Computed values

Formula  Space group  Method  Remark  Result  experiment
ideal beta-cristobalite germanium oxide  -  PBEsol  doubtful  theoretical VBM–CBM gap 2.8 eV  GeO2 (rutile, P42/mnm): band gap = 4.68 eV
Mg5Se4Te  I-4m2  PBE  doubtful: it includes the strain energy of another functional's geometry  formation enthalpy -1.1 eV/atom  -
InGaAs2  R-3m  PBEsol  -  formation enthalpy 0.0 eV/atom  -
Ga2SbAs  P3m1  PET-OMat-S (machine-learned potential)  -  lowest zone-center optical phonon frequency (negative if imaginary) 44.91 1/cm  -